DFT results

| Formula | Case | Theory | Remark | Eb(solute–V_Ti), neighbouring pair, positive for attraction [eV] |
|---|---|---|---|---|
| amorphous TiB2 with one Ti atom replaced by Be | arithmetic mean over sites | PBEsol on r2SCAN geometries | not checked against measurements; a learned potential made the glass; some hops differ from the host atom's; sites were chosen for an easy hop of the host's atom | 0.06 |
| amorphous TiSi with one Ti atom replaced by La | arithmetic mean over sites | PBEsol on r2SCAN geometries | not checked against measurements; a learned potential made the glass; some hops differ from the host atom's; sites were chosen for an easy hop of the host's atom | 0.88 |